DFT results

Within r2SCAN+D3(BJ)-ATM, KLiB2O4 (I-4) (remark: doubtful: the cell and its end members may not have kept one structure) is found to have a formation energy referenced to the I-42d phases of KBO2 and LiBO2 of 172.6 meV atom⁻¹.